Crystal, Case, Theory, Remark, Result
decomposition of SiH3CH3* to SiH2CH3* + H* over silicon-terminated TaSi2(10-12) with preadsorbed bromine (7.9 atoms/nm²), slab cell with a surface area of 1.53 nm², harmonic transition-state theory on RPBE//rev-vdW-DF2, "the surface itself rearranges; the layer rearranges into a higher form than its reference, and a lower one may exist; the layer has a lower arrangement that the search missed; may include a further rebuilding of the surface; only an estimate, as no saddle converged", "log10 of the backward rate constant in s⁻¹ (300 °C, per site at unit coverages) 5.8"
decomposition of SiH4* to SiH3* + H* over silicon-terminated NbSi2(10-12) with preadsorbed niobium (16.9 atoms/nm²), slab cell with a surface area of 1.53 nm², harmonic transition-state theory on optB88-vdW//rev-vdW-DF2, the same calculation in rev-vdW-DF2 missed its lab check on clean surfaces' barriers; the surface itself rearranges; the layer rearranges into a lower form than its reference; an adsorbed state may be short-lived; counts from the reactant's rearranged layer; the layer is metastable, "log10 of the backward rate constant in s⁻¹ (300 °C, per site at unit coverages) 7.0"
reaction Si2H6* → 2 SiH3* on Si-terminated PtSi(011) (axes b < a < c) precovered with 15.8 Si per nm², slab cell with a surface area of 1.58 nm², harmonic transition-state theory on r2SCAN+rVV10//rev-vdW-DF2, the same calculation in rev-vdW-DF2 missed its lab check on clean surfaces' barriers; the surface itself rearranges; the layer rearranges into a lower form than its reference; the search may have missed a lower arrangement of the layer, "log10 of the backward rate constant in s⁻¹ (300 °C, per site at unit coverages) -9.7"
N2O* decomposition to NO* and N* on the (111) face of rhodium carrying 1.9 acetylacetonate groups per square nanometer, "1.57 nm² cell, acac: acetylacetonate", harmonic transition-state theory on RPBE//rev-vdW-DF2, -, "log10 of the backward rate constant in s⁻¹ (300 °C, per site at unit coverages) -5.6; log10 of the reaction probability per collision from the gas (300 °C, if the layer doesn't block it) -10.2"
"Mo3Si(110) surface reaction SiH4* → SiH3* + H* (Si-terminated slab, 17.7 at./nm² of preadsorbed Si)", slab cell with a surface area of 1.35 nm², harmonic transition-state theory on optB88-vdW//rev-vdW-DF2, the same calculation in rev-vdW-DF2 missed its lab check on clean surfaces' barriers; the surface itself rearranges; the layer rearranges into a lower form than its reference; the saddle has no imaginary mode on a rigid slab; the search may have missed a lower arrangement of the layer, "log10 of the backward rate constant in s⁻¹ (300 °C, per site at unit coverages) 0.9"
the reaction Al(CH3)3* → Al(CH3)2* + CH3* on Al/Ni-terminated NiAl(110) precovered with 3.7 (Cp) per nm², 1.64 nm² cell, harmonic transition-state theory on RPBE//rev-vdW-DF2, "an adsorbed state may be short-lived; the barrier may be too high, as the path starts above the reactants' lowest state; the saddle has no imaginary mode on a rigid slab; the saddle is mainly another motion than the bond's breaking", "log10 of the backward rate constant in s⁻¹ (300 °C, per site at unit coverages) 3.8"
reaction Si3H8* → SiH3SiHSiH3* + H* on Si-terminated tetragonal MoSi2(112) precovered with 3.6 (Cp) per nm², slab cell with a surface area of 1.65 nm², harmonic transition-state theory on r2SCAN+rVV10//rev-vdW-DF2, "the same calculation in rev-vdW-DF2 missed its lab check on clean surfaces' barriers; the layer rearranges into a higher form than its reference, and a lower one may exist; the barrier may be too high, as the path starts above the reactants' lowest state; the search may have missed a lower arrangement of the layer", "log10 of the backward rate constant in s⁻¹ (300 °C, per site at unit coverages) 4.1"
reaction Cu(hfac)(cod)* → Cu(cyclo[CCH2CH2CHCHCH2CH2CH])(hfac)* + H* on Al-terminated θ-CuAl2(001), "cod: 1,5-cyclooctadiene, hfac: hexafluoroacetylacetonate", harmonic transition-state theory on optB88-vdW//rev-vdW-DF2, "the same calculation in rev-vdW-DF2 missed its lab check on barriers; the surface itself rearranges; a lower path, on which other bonds change too, may exist; it probably has a faster way to split", "log10 of the backward rate constant in s⁻¹ (300 °C, per site at unit coverages) -3.0"
splitting of surface-bound SiHCl3 into surface-bound SiHCl2 and one chlorine adatom on the Si termination of C54-TiSi2(111) precovered with CH3CH(CH3)O at an areal density of 4.4 nm⁻², slab cell with a surface area of 1.36 nm², harmonic transition-state theory on r2SCAN+rVV10//rev-vdW-DF2, "the same calculation in rev-vdW-DF2 missed its lab check on clean surfaces' barriers; the surface itself rearranges; the layer rearranges into a higher form than its reference, and a lower one may exist; an adsorbed state may be short-lived; the layer has a lower arrangement that the search missed; counts from the reactant's rearranged layer; the search may have missed a lower arrangement of the layer; the barrier may be too low, as DFT didn't follow the whole path; a lower path may have been missed", "log10 of the backward rate constant in s⁻¹ (300 °C, per site at unit coverages) 5.2"
surface reaction N2O(ad) → N2(ad) + O(ad) on ethylbenzene-modified Mo(110) (1.7 molecules nm⁻²), "1.75 nm² cell, PhEt: ethylbenzene", harmonic transition-state theory on r2SCAN+rVV10//rev-vdW-DF2, "the same calculation in rev-vdW-DF2 missed its lab check on clean surfaces' barriers; the layer rearranges into a higher form than its reference, and a lower one may exist; the search may have missed a lower arrangement of the layer; no saddle was found on the path", "log10 of the backward rate constant in s⁻¹ (300 °C, per site at unit coverages) -18.7; log10 of the reaction probability per collision from the gas (300 °C, if the layer doesn't block it) 0.0"
the reaction SiF4* → SiF3* + F* on Si-terminated IrSi(011) (axes b < a < c) precovered with 15.3 Si per nm², 1.57 nm² cell, harmonic transition-state theory on RPBE//rev-vdW-DF2, the surface itself rearranges; the layer is metastable; DFT didn't follow the whole path, "log10 of the backward rate constant in s⁻¹ (300 °C, per site at unit coverages) -7.0; log10 of the reaction probability per collision from the gas (300 °C) -13.3"
reaction Ru(chd)* + O* → Ru(cyclo[CH2CHCHCHCHCH])* + OH* on Ru(10-15), "chd: 1,3-cyclohexadiene", harmonic transition-state theory on optB88-vdW//rev-vdW-DF2, "the same calculation in rev-vdW-DF2 missed its lab check on barriers; an adsorbate's ring lies on the surface, and has nearly left its metal; the barrier may be far too high, as the path may not begin at the reactant's lowest pose", "log10 of the backward rate constant in s⁻¹ (300 °C, per site at unit coverages) 0.9"